DFT results

Cu2Al2STe3 (C2); DFT-r2SCAN; harmonic mean of the directional hole effective masses 0.357 m_0; VRH shear modulus G 29.41 GPa; E_Hill 76.17 GPa; Poisson's ratio ν_H in the Hill approximation 0.295; polycrystalline longitudinal sound velocity 4.505 km s⁻¹; isotropic aggregate V_S 2.430 km s⁻¹
MgPb2I6 (C2/m); r2SCAN+D3(BJ); harmonic mean of the directional hole effective masses 0.716 m_0
ordered NaSbSe1.5S0.5 (Pm); PBEsol+D3 (remark: doubtful); harmonic mean of the directional hole effective masses 0.704 m_0
KLiTlSb (R3m); DFT-r2SCAN; harmonic mean of the directional hole effective masses 0.428 m_0